Computed values

compound; case; functional; remark; log10 of the net rate per site in s⁻¹, ignoring competing reactions (250 °C); log10 of the net rate per site in s⁻¹, ignoring competing reactions (400 °C); log10 of the net rate per site in s⁻¹, ignoring competing reactions (550 °C)
amorphous SiO₂ with 4.1×10¹⁴ OH/cm²; "reaction [C4H7O2]* + MoO2Cl2 → Cl* + [C4H7O2]MoO2Cl at a full inhibitor layer of butanoic acid (bound by nPrCOOH + OH* → C4H7O2* + H2O; 3.4 per nm²), surface cell area 1.45 nm², p = 10 Pa"; transition-state theory on ωB97M-V//r2SCAN+rVV10; "not checked against measurements; one patch of a glass that a learned potential made; the slab has a lower form; with estimated vibrations"; -11.2; -8.9; -7.4